First-principles data

1. Sr2RuS4 [I4/mmm]: LDA DOS within ~0.2 eV of E$_F$ 0.705 states/eV per atom
2. NpRh2Ge2 [I4/mmm]: BEEF-vdW (remark: doubtful: the cells may be in different spin or electronic states, so their differences needn't come from the stated change) DOS within ~0.2 eV of E$_F$ 1.626 states/eV per atom, degree of spin polarisation around E$_F$ 71.05 %, largest local magnetic moment (spin contribution) 3.961 μB
3. calcium nickel oxide (Ca$_2$Ni$_2$O$_5$) [P4/mmm]: SG4 DOS within ~0.2 eV of E$_F$ 0.664 states/eV per atom
4. CoNiCu2 [P-6m2]: SOGGA DOS within ~0.2 eV of E$_F$ 0.950 states/eV per atom, degree of spin polarisation around E$_F$ -49.50 %, largest local magnetic moment (spin contribution) 1.593 μB